{"compound": "Ge4SSe3", "space_group": "P-1", "system": "arsenic replacing selenium, atomically ordered alloy, substitution at the 2i Wyckoff site, 3 neighbouring Ge atoms, average site–Ge distance 2.57 Å", "method": "r2SCAN+rVV10 with HSE06 band edges", "remark": "this method missed its lab check", "highest stable charge state [e]": 0.00, "lowest charge state that is stable [e]": -1}
{"compound": "indium gallium zinc oxide", "space_group": "R3m", "system": "silicon replacing indium", "method": "HSE06", "remark": "a further charge may be stable; this method missed its lab check", "highest stable charge state [e]": 1, "lowest charge state that is stable [e]": 0.00}
{"compound": "hexagonal cadmium sulfide", "system": "nickel replacing cadmium", "method": "r2SCAN+rVV10 with HSE06 band edges", "remark": "this method missed its lab check", "highest stable charge state [e]": 1}
{"compound": "2H-WS2", "space_group": "P63/mmc", "system": "Ge on S's site", "method": "HSE06", "highest stable charge state [e]": 0.00, "lowest charge state that is stable [e]": -2}
{"compound": "zinc-blende gallium arsenide", "system": "iodine replacing arsenic", "method": "r2SCAN with HSE06 band edges", "remark": "a further charge may be stable", "highest stable charge state [e]": 2, "lowest charge state that is stable [e]": 0.00}
{"compound": "cadmoselite (cadmium selenide)", "system": "titanium replacing cadmium", "method": "HSE06", "remark": "this method missed its lab check", "highest stable charge state [e]": 2, "lowest charge state that is stable [e]": 0.00}
{"compound": "bixbyite yttrium oxide", "system": "ruthenium interstitial", "method": "HSE06", "remark": "a lower state may be missing; a charge may not be stable; the carriers may be the host's own; this method missed its lab check", "highest stable charge state [e]": 5}
{"compound": "cubic lanthanum oxide", "system": "germanium replacing lanthanum, lattice site of multiplicity 8 and Wyckoff letter a, bonded to 6 O, bond lengths averaging 2.45 Å", "method": "r2SCAN with HSE06 band edges", "remark": "this method missed its lab check", "highest stable charge state [e]": 1, "lowest charge state that is stable [e]": -1}
{"compound": "zinc-blende AlAs", "space_group": "F-43m", "system": "interstitial Fe", "method": "HSE06", "remark": "a lower state may be missing; this method missed its lab check", "highest stable charge state [e]": 2, "lowest charge state that is stable [e]": 0.00}
{"compound": "hafnium silicate", "space_group": "I41/amd", "system": "tantalum replacing hafnium", "method": "DD-RSH-CAM", "remark": "this method missed its lab check", "highest stable charge state [e]": 1, "lowest charge state that is stable [e]": -1}
{"compound": "alpha-GeTe", "space_group": "R3m", "system": "interstitial Zn", "method": "r2SCAN+rVV10 with HSE06 band edges", "remark": "a lower state may be missing; a further charge may be stable; this method missed its lab check", "highest stable charge state [e]": 2, "lowest charge state that is stable [e]": 0.00}
{"compound": "tausonite (strontium titanate)", "system": "tungsten replacing titanium", "method": "HSE06", "remark": "a further charge may be stable", "highest stable charge state [e]": 2, "lowest charge state that is stable [e]": 0.00}